DFT results

Li1 S3 Sb1 Sr1 (space group P2₁/c), Ni replacing Li, substituted fraction x = 1/4 by PBE0 -> calculated occupied-unoccupied gap 2.333 eV, total spin moment ms of the cell 1 μB, maximum site-projected spin moment 0.934 μB
Ge2 Sn1 (space group P3m1) by DFT-PBE -> unit-cell edge length a 4.289 angstrom, c lattice constant 10.52 angstrom
Ge2 Si4 W3 (space group C2/m), (100) face, 11.9 Å thick layer by DFT-PBEsol -> calculated bandgap 0.0 eV
Al1 B4 Ga1 N6 (space group Pm), neutral B vacancy defect (site 3 of 4), supercell size: 24 atoms by DFT-PBEsol -> total spin moment ms of the cell 1.067 μB, maximum site-projected spin moment 0.288 μB
Hf1 S3 (space group P2₁/m), free-standing 2D crystal, 2-layer stack by optB86b-vdW -> ionisation energy 6.0 eV
Cd1 Ni2 O4 (space group Fd-3m) by DFT-PBEsol -> calculated density 6.476 g cm⁻³, mean NN distance 1.977 angstrom, unit-cell edge length a 8.447 angstrom, mean interatomic distance between cadmium and its 4 nearest neighbouring atoms 2.137 angstrom
As4 In5 N1 (space group R3m), (11-20) face, 6.3 Å thick layer by DFT-PBE -> electron affinity χ 4.4 eV
C1 Ge1 Sn2 (space group P6₃mc), (10-10) face, 16.9 Å thick layer by DFT-PBEsol -> surface energy γ 0.4 J/m²
coesite (SiO₂), Al replacing Si (site 1 of 2), substituted fraction x = 1/8 by DFT-r2SCAN -> total spin moment ms of the cell 1 μB, maximum site-projected spin moment 0.194 μB
ordered Cd₀.₅Zn₀.₅Te (space group P3m1) by SevenNet-l3i5 (machine-learned potential) -> volume per atom 33 Å³ per atom
As2 Se3 (space group P2₁/c), free-standing 2D crystal, layer count 1 by DFT-HSE06 -> calculated bandgap 2.2 eV; vs experiment: bulk As2 Se3 (monoclinic, P21/c): optical gap 2.0 eV (single crystal, 10 K, direct-transition fit to absorption edge)
Ga1 Mn3 (space group P6₃/mmc), (0001) face, 6.1 Å thick layer by DFT (LDA) -> total magnetic moment per atom 0.1 μB/atom